a mean-field microkinetic model on r2SCAN+rVV10//rev-vdW-DF2 (worse than guessing on published processes) predicts that W(110) surface under thermal ALD of W with WF6, HI and H2 supplied in turn (doses: 10 Pa for 2 s then 100 Pa for 10 s then 100 Pa for 10 s, with 5 s purges) (remark: this model missed its lab check; self-limited growth) has a net growth per cycle of tungsten at a deposition temperature of 300 °C of 0.84 atoms/nm² and a net growth per cycle of tungsten at a deposition temperature of 400 °C of 2.1 atoms/nm².